Computed values

1. MgTi4V7O16 (R-3m), (10-14) surface: r2SCAN+U E_vac − E_VBM 3.36 eV
2. Rb2TiNbSe4 (P3m1): r2SCAN+rVV10 calculated bandgap 0.00 eV
3. AlTiMo3N6 (P6322), (10-12) surface: GGA-PBEsol specific surface energy 2.04 J/m2
4. ZnTa₂N₄ (I4̄2d): r²SCAN mass density 9.61 g cm⁻³, signed distance to the hull of all other phases (positive above) 26 meV per atom, cohesive energy Ec 6.22 eV atom⁻¹
5. Mg₂CoWO₆ (C2/m): r2SCAN+U E(lowest collinear) − E(spin spiral) 0.0 meV per magnetic atom, twist rate of the spin spiral 0 ° per nm, deviation from collinearity of the nearest mutually rotated spins in the spin spiral 0.00 deg
6. WBi (P2/m): r2SCAN+rVV10 mass density 13.16 g cm⁻³, signed distance to the hull of all other phases (positive above) 63 meV per atom, cohesive energy Ec 5.41 eV atom⁻¹, density of states at the Fermi energy 0.29 per eV per atom
7. Ta₃MoMn₄ (Im3̄m): PBEsol with the coupling to phonons Sommerfeld coefficient 11.28 mJ/(mol K²)
8. L12 MnNi3 (Pm-3m): r²SCAN mass density 8.59 g cm⁻³, signed distance to the hull of all other phases (positive above) -33 meV per atom, cohesive energy Ec 4.50 eV atom⁻¹, density of states at the Fermi energy 0.44 per eV per atom
9. MoCrRu₄ZnAl (P4/mmm): GGA-PBEsol enthalpy of formation -0.16 eV atom⁻¹
10. Ti6S (Cmcm): r²SCAN K0 118 GPa
11. Cr₃CAs (Cmcm): r²SCAN cell volume per atom 12.6 A^3/atom
12. CrCoAl2 (P4/mmm): r²SCAN maximum on-site magnetic moment 3.22 μB, magnetisation μ0M 0.14 T, absolute DOS spin polarization at EF 9 %, energy of the lowest non-ferromagnetic order relative to the ferromagnetic state -132 meV per magnetic atom
13. TlPb₂BiSe₄ (P4/mmm): r2SCAN+rVV10 calculated bandgap 0.00 eV
14. Ni₂AlZr₂N₅ (Pc): r²SCAN enthalpy of formation -1.05 eV atom⁻¹
15. α-titanium silicocarbide, (202̄1) face: r²SCAN specific surface energy 2.22 J/m2
16. YNi2 (P63/mmc): r²SCAN mass density 7.53 g cm⁻³, signed distance to the hull of all other phases (positive above) 31 meV per atom, cohesive energy Ec 4.82 eV atom⁻¹, density of states at the Fermi energy 0.68 per eV per atom